First-principles data

Compound	Space group	Theory	Remark	Result
Cs2TlMg2Br7	I4/mmm	r²SCAN+rVV10	-	E_f -1.70 eV/atom
CaMnCoC2	I-4m2	r2SCAN	-	average Bader volume of Ca 13.0 Å^3; average Bader volume of Mn 9.4 Å^3; average Bader volume of Co 10.3 Å^3; average Bader volume of C 13.6 Å^3
Ca3Cu3(AsO4)4	C2	r²SCAN+U	-	saturation magnetization 0.033 T
MoRu3	P-6m2	r2SCAN	-	real part of the dielectric constant at a wavelength of 633 nm -4.8; imaginary dielectric function ε2(633 nm) 45
Sn4Te3Se	Cmmm	HSE06	-	computed energy gap 0.00 eV
Bi3AuSe2	P-3m1	r²SCAN+rVV10	-	plasma energy ħω_p 3.15 eV; root-mean-square Fermi velocity 5.11 ×10⁵ m/s; product of electrical resistivity ρ and carrier mean free path λ 27.2 ×10⁻¹⁶ Ω m²; ħω_p,min 1.51 eV; Drude plasma energy (maximum over directions) 3.71 eV; ρ × λ (best axis) 20.2 ×10⁻¹⁶ Ω m²
Zr2Ni6Ge	P-3m1	r2SCAN	-	volume per atom 13.3 Å³ per atom
PdCu2Zn5	I4/mmm	r2SCAN	metallic, and in good metals electrons carry most of the heat	B/G 3.79; P-wave velocity VP 4.50 km s⁻¹; shear wave velocity 1.99 km s⁻¹; average elastic wave velocity vm 2.25 km s⁻¹; Debye temperature 283 K; theoretical minimum κL 0.85 W/m·K